Calculated properties

Crystal  System  Theory  Remark  Electron injection barrier from the gate Fermi level into the oxide conduction band [eV]
stack of monoclinic HfO2(010) between Pt(111) electrodes  heterointerface 1  LAK  one small model of the interface; run without spin; the same calculation in HSE06 failed its lab check  2.38
stack of orthorhombic Hf0.5Zr0.5O2 between TiN(111) electrodes  heterointerface 2  LAK  one small model of the interface; the same calculation in HSE06 failed its lab check  0.54
symmetric Pt(111)/a-Al2O3/Pt(111) capacitor structure  heterointerface 1  LAK  one small model of the interface; run without spin; the same calculation in HSE06 failed its lab check  2.68
symmetric Pt(111)/a-SiO2/Pt(111) capacitor structure  heterointerface 2  HSE06  one small model of the interface; run without spin; this method failed its lab check  4.08
stack of monoclinic ZrO2(010) between TiN(001) electrodes  heterointerface 1  PBEsol  one small model of the interface; the same calculation in HSE06 failed its lab check  0.32
MIM capacitor stack with an amorphous HfO2 dielectric, TiN(111) electrodes and 5.2 added O atoms per nm²  heterointerface 2  HSE06  one small model of the interface; run without spin; this method failed its lab check  0.88
symmetric Ru(0001)/a-HfO2/Ru(0001) capacitor structure  heterointerface 1  PBEsol  one small model of the interface; the same calculation in HSE06 failed its lab check  1.60
stack of orthorhombic Hf0.5Zr0.5O2 between W(001) electrodes with 6.0 more O per nm²  heterointerface 1  r2SCAN  one small model of the interface; the same calculation in HSE06 failed its lab check  1.24
a stack of monoclinic HfO2(010) between W(110) electrodes with 5.6 more O per nm²  interface 2  PBEsol  one small model of the interface; the same calculation in HSE06 failed its lab check  1.22
a stack of amorphous Al2O3 between TiN(001) electrodes  interface 1  HSE06  one small model of the interface; this method failed its lab check  0.49
a stack of amorphous SiO2 between Mo(110) electrodes with 1.8 more O per nm²  interface 1  HSE06  one small model of the interface; this method failed its lab check  3.04
a stack of amorphous Ta2O5 between TiN(001) electrodes  interface 1  HSE06  one small model of the interface; this method failed its lab check  0.53